First-principles data

Formula	Case	Method	Remark	Intensity-weighted centroid of the harmonic frequencies [cm⁻¹]
amorphous SiO2 surface model (OH coverage = 4.1 nm⁻²)	band of the antisymmetric C-H stretch of CH3 bonded to N (the 2nd highest in wavenumber of 3 such; 2 modes per cell) at the reacting site before the step O-H* + (O)2Hf(NEtMe)2* → (O)3Hf(NEtMe)* + HNEtMe (earlier: Hf(NEtMe)4 binds at O-H and loses NEtMe as HNEtMe, then the grafted group loses NEtMe as HNEtMe to another O-H), 1.5 nm² cell	DFT (PBEsol)	such values missed their lab check in r2SCAN+rVV10; one small patch, and a learned potential made the glass	2972